| crystal | space group | system | theory | remark | result |
|---|---|---|---|---|---|
| single Mn atom adsorbed on Pt(111) | - | - | RPBE | the same calculation in r2SCAN+rVV10 missed its lab check on barriers | E_a for hopping along the fast-diffusion direction 0.140 eV |
| bare Al(111) surface | - | ordered monolayer of the phosphonic acid C11H23O3P (R-PO(OH)2 → RPO3H* + ½ H2, R = undec-10-enyl), areal density 4.15 nm⁻², 2-molecule supercell | rev-vdW-DF2 | this kind of calculation missed its lab check; such tilts were far too large | average tail tilt angle from the surface normal 41.5 deg |
| bare silicon (001) surface with a 2×1 reconstruction | - | band of the scissor of AsH2 bonded to Si (one mode per cell) at the reacting site after the step AsH3(g) → AsH2* + H* (at the two atoms of one dimer (bare Si and bare Ge)), supercell cross-section 2.4 nm² | rev-vdW-DF2 | not checked against measurements; the product may have lower forms | IR intensity per cell from the dynamic dipole normal to the surface 0.3 km/mol |
| conversion of adsorbed Mo((CH3)3CN)2(N(CH3)2)2 into Mo((CH3)3CN)2(CH3NCH2)(N(CH3)2)* plus adsorbed H on Mo(110), CO precoverage 9.1 nm⁻² | - | cell cross-section 1.75 nm^2 | optB88-vdW//rev-vdW-DF2 | the same calculation in rev-vdW-DF2 missed its lab check on clean surfaces' barriers; it binds differently on the clean surface | ΔE_TS relative to the clean surface (gas-phase reference for both) 3.16 eV |
| diffusive transport of sulfur along the Ir(111)/TiN(111) coincidence interface (TiN terminated by N) | - | lattices matched 16:13 by surface cells, in-plane rotation 13.9°, TiN lattice strained to fit by 0.8% and 0.8% | r2SCAN meta-GGA | this method missed its lab check; an idealized interface | Q = E_f + E_m along [-101] (E_f = 0 if no defect must form) 1.36 eV; Q = E_f + E_m along [1-21] (E_f = 0 if no defect must form) 1.36 eV; activation energy difference relative to bulk diffusion, along the easiest direction -1.35 eV; ΔQ + E_seg for the direction of lowest activation energy, with ΔQ = Q_gb − Q_bulk -3.94 eV |
| Ta (tantalum) | #229 | Ta-site Pd impurity at the mixed dislocation (b = 1/2⟨111⟩, character angle 71°), b = 1/2⟨111⟩, line direction ⟨111⟩, slip plane (110), defect spacing of 8.5 Å along the line | DFT (PBEsol) | the same calculation in r2SCAN missed its lab check | segregation energy to the dislocation, sign chosen so that positive means attraction 0.32 eV |
| amorphous In-Zn oxide (In:Zn = 1:5) | - | Zn atom (bonded to 4 O; 2.90 Å from the defect) at interstitial H (charge -1; as a hydroxyl; nearest metals Zn at 2.3 Å, Zn at 2.3 Å, Zn at 2.6 Å, In at 2.6 Å and In at 2.6 Å) | LAK on r²SCAN geometries | such values missed their lab check; a learned potential made the glass; metals trap two of the electrons, and in HSE06 such forms are almost never as stable as charge +1 | ⁶⁷Zn quadrupole coupling constant (C_Q) -8.5 MHz |
| single Hf atom adsorbed on Pd(111) | - | - | transition-state theory on RPBE with PBEsol's prefactor | the same calculation in r2SCAN+rVV10 missed its lab check on barriers; the slab's magnetism may be an artefact | per-path rate constant for hopping in the lowest-barrier direction at 25 °C 8e+10 s⁻¹ |
| amorphous In-Ga-O with In:Ga = 1:5 | - | O atom (bonded to 1 In and 2 Ga at 1.88 to 2.07 Å), defect-free, melt-quenched sample 5 | HSE06 on r²SCAN geometries | such values missed their lab check; a learned potential made the glass | ¹⁷O QCC (C_Q) 5.52 MHz |
| gaseous WO2(OtBu)2 | - | name: bis(tert-butoxo)dioxotungsten | B2GP-PLYP-D3(BJ)//ωB97X-D3(BJ) | not checked against measurements | IP_ad 9.68 eV; adiabatic EA 0.53 eV; first VDE of the corresponding monoanion 1.57 eV |
| reorganized form of the bare monoclinic ZrO2 (001) facet after removal of 5.6 O/nm² and addition of 2 Br in place of each | - | 1.07 nm^2 surface supercell | RPBE//r²SCAN+rVV10 | a rebuilt layer, which a real surface needn't reach | surface-modification-induced change in vacuum level relative to the electrostatic potential at the slab center 0.73 eV |
| amorphous SiO2 with an OH coverage of 4.1 nm⁻² | - | etch step (*O)SiF3 + HF(g) + NH3(g) → *OH + NH3(g) + SiF4(g) (HF breaking the last Si-O back bond, with NH3 as the proton's relay; once the site has reacted with 2 HF), four-coordinate silicon site, initial bond distances 1.57, 1.57 and 1.57 Å to fluorine and 1.59 Å to oxygen, 1.45 nm² cell | RPBE//r²SCAN+rVV10 | r2SCAN+rVV10 missed its lab check on barriers; a higher saddle may lie on the way; a lower path may exist; one patch of a glass that a learned potential made; one site of one small amorphous model; the saddle covers only a later part of the step; the saddle may be that of another motion; the surface is metastable, as it has a lower form | activation barrier relative to the adsorbed state 0.74 eV; overall energy barrier, desorption included (largest energy rise from any state to any later state) 0.84 eV |
| polar o-Hf0.5Zr0.5O2 with 3.12% of the cations replaced by Sr and 1.56% of the O sites left vacant as compensation | - | uniform switching through the tetragonal structure, (001) film, ε_biax = -2%, one quasirandom Zr16Hf15SrO63 cell | HSE06 on r²SCAN+rVV10 geometries | - | computed electronic band gap (at the transition state) 5.4 eV |
| 4H-silicon carbide | #186 | (O_i + Ti_Si) complex, 4H polytype, charge -1, spin 1/2, on the quasi-cubic site of Si, about Cs symmetry, nucleus: Si with 4 C at 1.87 to 1.89 Å, 5.21 Å from the atom with the most spin | PBEsol on HSE06 geometries | this charge is never the stable one; sensitive to the k-mesh | Voronoi spin population of the atom 0.008 electrons |
| CH3C(CH2)OH_ads on iridium (100) | - | - | optB88-vdW//rev-vdW-DF2 | the same calculation in rev-vdW-DF2 missed its lab check | energy of adsorption (negative = exothermic) -1.79 eV; formation energy w.r.t. CH4(g) + H2O(g) + H2(g) 1.52 eV |
| transfer of a N(CH3)2 ligand from adsorbed Al(N(CH3)2)2(EtCp) to the Al/Co-terminated CoAl(110) surface, leaving Al(N(CH3)2)(EtCp)* | - | - | harmonic transition-state theory on RPBE//rev-vdW-DF2 | an adsorbate's ring lies on the surface, and has nearly left its metal | base-10 logarithm of the forward reaction rate constant in s⁻¹ at 200 °C -0.4; base-10 logarithm of the forward reaction rate constant in s⁻¹ at 300 °C 1.8; base-10 logarithm of the forward reaction rate constant in s⁻¹ at 400 °C 3.4; 300 °C reverse rate constant per site at unit coverages, log10(k/s⁻¹) -0.9 |